Calculated properties

## La$_{2}$Os$_{2}$Cl (P$\bar{6}$m2, No. 187)
r2SCAN meta-GGA results
magnetization M: 0.00 μ_B/atom

## KHgSbS$_{3}$ (C2/c, No. 15)
r2SCAN+rVV10 results
enthalpy of formation: -0.66 eV per atom